Calculated properties

ordered In0.5Al0.5Sb (R3m), neutral vacancy on the Sb sublattice (V_{Sb}) (next to 1 Al and 3 In), 28-atom simulation cell / HSEsol / highest spin moment of any atom 0.070 μ_B
MnIr (P4/mmm) / GGA-PBEsol (remark: doubtful) / highest spin moment of any atom 1.107 μ_B